Calculated properties

Compound, Space group, Theory, Remark, Enthalpy of mixing ΔH_mix from the Cmc21 end members SiS and GeS [meV per atom]
Si₃GeS₄, Cm, SevenNet-l3i5 (machine-learned potential), doubtful: it includes the strain energy of another functional's geometry, 3.802